DFT results

compound	case	theory	remark	net spin moment inside the atomic spheres of the HfF<sub>5</sub> at 148.3 fs [μ_B]	net spin moment inside the atomic spheres of the HfF<sub>5</sub> at 172.3 fs [μ_B]	net spin moment inside the atomic spheres of the HfF<sub>5</sub> at 197.8 fs [μ_B]	net spin moment inside the atomic spheres of the HfF<sub>5</sub> at 223.3 fs [μ_B]	net spin moment inside the atomic spheres of the HfF<sub>5</sub> at 248.8 fs [μ_B]	net spin moment inside the atomic spheres of the HfF<sub>5</sub> at 274.3 fs [μ_B]
rearranged form of amorphous HfO2 with F, then modified (added HF: 6.7 per nm²)	recoil ejection of HfF5 from the surface, outward-normal kick to the whole HfF<sub>5</sub> group incl. shared ligands, 2 Hf-F and 3 F-Hf bonds to the surface, Hf 1.62 Å below the highest atom, 1.19 nm² cell, 0 K, single trajectory at 12.83 eV recoil	r2SCAN molecular dynamics	may be off, as the trajectory didn't conserve energy well; a learned potential made the glass	0.00	0.00	0.00	0.00	0.00	0.00